First-principles data

Task: estimate the r2SCAN+rVV10 result for trigallium heptachloride (Pna21, No. 33).
Answer: splitting of the top two valence bands 0.03 eV

Q: What does r2SCAN+rVV10 give for C6H18F4GeP2 (P21/c, No. 14)?
A: The splitting of the top two valence bands is 0.00 eV.

Task: estimate the r2SCAN+rVV10 result for C20H24N8O6S6 (P-1, No. 2).
Answer: splitting of the top two valence bands 1.56 eV

Task: estimate the r2SCAN+rVV10 result for C5H5NO5S (P212121, No. 19).
Answer: splitting of the top two valence bands 0.00 eV

Task: estimate the r2SCAN+rVV10 result for C12H6O4·2H2O (P-1, No. 2).
Answer: splitting of the top two valence bands 0.11 eV

Task: estimate the r2SCAN+rVV10 result for SrHgRe2O8 (C2/m, No. 12).
Answer: splitting of the top two valence bands 1.77 eV

Task: estimate the r2SCAN+rVV10 result for C24H20N4 (I-42m, No. 121).
Answer: splitting of the top two valence bands 0.34 eV

Q: What does r2SCAN+rVV10 give for sulfur trioxide (P21/c, No. 14)?
A: The splitting of the top two valence bands is 0.06 eV.

Q: What does DFT (r2SCAN) give for BaZn2H6 (C2/m, No. 12)?
A: The splitting of the top two valence bands is 0.95 eV.

Task: estimate the r2SCAN+rVV10 result for Cs6AuI2Br3 (C2/m, No. 12).
Answer: splitting of the top two valence bands 0.57 eV

Task: estimate the DFT (r2SCAN) result for Lu3Y5O12 (P1, No. 1).
Answer: splitting of the top two valence bands 0.01 eV

Task: estimate the r2SCAN+rVV10 result for Ba5As4 (Cmce, No. 64).
Answer: splitting of the top two valence bands 0.36 eV

Task: estimate the DFT (r2SCAN) result for SrTi(BO3)2 (R-3, No. 148).
Answer: splitting of the top two valence bands 0.17 eV

Task: estimate the DFT (r2SCAN) result for Sc2O2Se (I4/mmm, No. 139).
Answer: splitting of the top two valence bands 1.15 eV

Task: estimate the r2SCAN+rVV10 result for Cs3Na2Cl5 (Immm, No. 71).
Answer: splitting of the top two valence bands 0.03 eV

Q: What does DFT (r2SCAN) give for Ag4TiS5 (I4)?
A: The splitting of the top two valence bands is 0.22 eV.